At the ωB97X-D3(BJ) level, gaseous OsH2⁺ (quartet, cation of: osmium dihydride) shows a centre-to-ligand Os–H distance of 1.621 angstrom and an angle H-Os-H of 38 °.